Crystal, Space group, System, Theory, Remark, Surface energy σ [J/m²]
tetragonal Tl2MnSiSe4, I-42m, "(100)-oriented surface, 4.0 Å thin film", HSE06, not the ground state, 0.19